First-principles data

DFT (PBEsol) predicts that CdZnCu4Ge2Te8 (C2) has an energy of mixing from Cu2CdGeTe4 and Cu2ZnGeTe4 in the C2 structure of 2.186 meV/atom.
DFT (PBEsol) predicts that CoBaSi(100) surface (P4/nmm) (3.9 Å film) has a density of states within about 0.2 eV of the Fermi level of 0.969 states/eV per atom and a largest spin moment on one atom of 0.000 μB.
GLLB-SC predicts that TeAsCl (P3m1) has a mean electron effective mass of 0.22 m_e.
hybrid DFT (HSE06) gives the point defect Te_Ta in trirutile VTa2O6 (25% Te) (remark: not the ground state; doubtful) a calculated widest gap near the Fermi level of 1.250 eV.
r²SCAN+D4 predicts that the point defect I_Cl in Cs4HClBr2 (P2/m) (1 in 4) (remark: doubtful: it includes the strain energy of another functional's geometry) has a substitution energy of 1.0 eV.
BLYP gives the point defect Tl_Ga in AlGa2La4 (R-3m) (1 in 8) a density of states within about 0.4 eV of the Fermi level of 0.992 states/eV per atom.
DFT (r2SCAN) predicts that Ni2CoMo (Cmcm) has a calculated band gap of 0.0 eV.
PBEsol+DMFT gives Ga2MnV3C2 (P3m1) a largest lasting moment of a d shell in the paramagnet of 1.603 μB and a largest instantaneous moment of a d shell of 2.449 μB.
DFT (r2SCAN) predicts that the point defect V_Sr[0] in CuSrF4 (I4/mcm) (24-atom cell) has a mean outward shift of the defect site's first shell of neighbours of 0.275 Å and a largest shift of a host atom of 0.452 Å.
DFT (LDA) gives Ca5P3H (P6_3/mcm) a calculated widest gap near the Fermi level of 0.527 eV and a calculated gap between filled and empty levels of 0.527 eV.
HISS gives NiInO3(11-20) surface (R3c) (5.2 Å film) a calculated band gap of 2.2 eV.
DFT (r2SCAN) predicts that a neutral O interstitial in CrAs2 (Pnn2) (36-atom cell, As-rich) (remark: doubtful: it includes the strain energy of another functional's geometry) has a formation energy of -0.2 eV.
hybrid DFT (HSE06) gives PbRhTiLi (F-43m) a median energy of the optical transitions of 3.401 eV.
DFT (PBEsol) predicts that Pd5Rh(110) surface (P4/mmm) (5.8 Å film) has a work function of 5.2 eV.
HISS gives a sheet of Sb2Te3 (P-3m1) (1 layer) a calculated smallest direct gap of 1.254 eV.
DFT (LDA) gives a neutral Y-on-Mg antisite (site 1 of 2) in Mg2YBiO6 (R3) (40-atom cell, from the pure elements) (remark: doubtful: it includes the strain energy of another functional's geometry) a formation energy of -2.7 eV.
hybrid DFT (HSE06) predicts that K2NaIrCl6 (I4/m) has a calculated widest gap near the Fermi level of 3.287 eV and a calculated gap between filled and empty levels of 3.287 eV.
DFT (r2SCAN) predicts that SnAg3Ba(100) surface (I4mm) (9.9 Å film) has a mean distance to the nearest neighbour of 2.853 Å, a distance between the film's outermost nuclei of 8.297 Å and a shortest distance between two atoms of 2.728 Å.
DFT (LDA) gives the point defect Ni_Ti (next to 9 Pd and 5 Ti) in Pd5Ti3 (P4/mmm) (1 in 12) (remark: doubtful: it includes the strain energy of another functional's geometry) a substitution energy of 0.9 eV.
DFT (r2SCAN) predicts that Cr5MgTeSe7 (R3m) has a volume of 22 Å³/atom.
hybrid DFT (HSE06) gives a neutral Ti vacancy (site 2 of 2) in Ti3VO8 (Immm) (36-atom cell) (remark: doubtful: the run may have ended in a false, metastable or unconverged electronic or spin state) a density of states within about 0.4 eV of the Fermi level of 0.156 states/eV per atom, a spin polarisation near the Fermi level of -52.74 % and a largest spin moment on one atom of 0.112 μB.
rev-vdW-DF2 predicts that the point defect K_Cs[0] in CdK2Cs2P2 (R-3m) (49-atom cell, from the pure elements) (remark: doubtful: it includes the strain energy of another functional's geometry) has a formation energy of 0.1 eV.
hybrid DFT (HSE06) predicts that Zn6Pt3Ba2(10-10) surface (P-62m) (13.5 Å film) has a density of states within about 0.2 eV of the Fermi level of 0.353 states/eV per atom.
DFT (r2SCAN) gives a neutral Si-on-Sn antisite (site 2 of 2) in SnSi5 (P3m1) (36-atom cell) a density of states within about 0.4 eV of the Fermi level of 0.070 states/eV per atom.